Calculated properties

Crystal & Symmetry & Case & Theory & Remark & CBM effective mass [m_e] & measured \\
\hline
triclinic tungstic oxide & - & - & r²SCAN & - & 0.47 & WO3 (P21/c): electron mass 0.9 m_e (298 K, approximate value) \\
Sc2GeTe4 & Fd-3m & - & GAM & - & 0.46 & - \\
Rb$_{3}$SiH$_{7}$ & P4/mbm & on the lattice of K3SiH7 & r²SCAN & - & 0.59 & - \\
Sr$_{6}$N$_{2}$BiSb & Fm-3m & - & GGA-PBEsol & doubtful: the gap is so narrow that the bands may be inverted & 0.15 & - \\
LiBSe$_{2}$ & I-42d & -1.5% uniaxial strain along [001] & GGA-PBEsol & - & 0.39 & - \\
strontium scandium gold oxide Sr$_{2}$ScAuO$_{6}$ & Fm-3m & at 3 GPa & DFT-LDA & doubtful & 0.52 & - \\
vacancy-ordered double perovskite cesium hexabromotellurate & - & +1.5% uniaxial strain along [001], other dimensions held & HSE & - & 0.49 & - \\
ScTlSe$_{2}$O$_{8}$ & P-3m1 & - & GGA-PBEsol & - & 0.62 & - \\
lead tin mercury sulfide Pb$_{3}$Sn$_{2}$HgS$_{6}$ & C2/m & - & vdW-DF2 & - & 0.24 & - \\
CdScAlS2Te2 & C2 & - & AM05 & - & 0.86 & - \\
Ag2B2S3Se & P1 & P1 order with 42% unlike pairs & r²SCAN & - & 0.38 & - \\
C$_{7}$H$_{5}$Br$_{2}$NO$_{2}$ & P-1 & +2% uniaxial strain along [010] & r2SCAN+D3(BJ) & doubtful & 6.26 & - \\
C24H16S2 & P21/c & - & HSE06+D3 & - & 1.96 & - \\
cesium rubidium palladium silicide CsRbPdSi$_{2}$ & P3m1 & - & r²SCAN & - & 0.36 & - \\
Mg$_{3}$Zn$_{2}$STe$_{4}$ & R3m & - & r²SCAN & - & 0.24 & - \\
HfZrTiPtS$_{8}$ & P2/m & - & SCAN & - & 0.63 & - \\
strontium nickel tungstate & I4/m & +2% uniaxial strain along [001], other dimensions held & r²SCAN & doubtful & 0.87 & - \\
MgSnSb$_{2}$O$_{8}$ & C2/m & - & r²SCAN & - & 0.32 & - \\
Pb2LiCuS2F2 & P-4m2 & -2.4% biaxial strain in the (001) plane & HSE & - & 0.38 & - \\
gallium tantalum niobium oxide Ga$_{4}$TaNb$_{3}$O$_{16}$ & C2 & -3.6% uniaxial strain along [001] & r²SCAN & - & 1.26 & - \\
vacancy-ordered double perovskite Rb$_{2}$SeBr$_{6}$ & - & - & GGA-PBEsol & - & 0.33 & - \\
dry ice (carbon dioxide) & - & -1.5% uniaxial strain along [110] & r2SCAN+D3(BJ) & - & 0.70 & - \\
delafossite CuInO2 & R-3m & - & r2SCAN+rVV10 & - & 0.51 & - \\
potassium mercury phosphide K$_{4}$HgP$_{2}$ & R-3m & -0.5% biaxial strain in the (11-20) plane & r²SCAN & - & 0.31 & - \\
zinc telluride & P-3m1 & - & LDA (VWN) & - & 0.12 & ZnTe (F-43m): electron mass 0.12 m_e (weighted average over directions) \\
Ge$_{2}$MgSSe$_{2}$ & P-3m1 & - & r²SCAN & - & 0.18 & - \\
Sr2Nb2O7 & Cmc21 & -1.5% biaxial strain in the (001) plane & GGA-PBEsol & - & 1.09 & - \\
indium aluminum phosphide InAl$_{3}$P$_{4}$ & Amm2 & on the lattice of GaAl3P4 & HSE & - & 0.31 & - \\
AgC2N3 & Pnma & - & r²SCAN & doubtful & 0.71 & - \\
CsO2Cl & Cmcm & +1.5% biaxial strain in the (100) plane & r²SCAN & - & 0.81 & - \\
CoRh$_{3}$As$_{4}$P$_{4}$ & P1 & - & rev-vdW-DF2 & doubtful & 1.08 & - \\
C$_{6}$H$_{2}$Cl$_{2}$O$_{4}$ & P2$_{1}$/c & +2% biaxial strain in the (001) plane & r²SCAN & - & 4.32 & - \\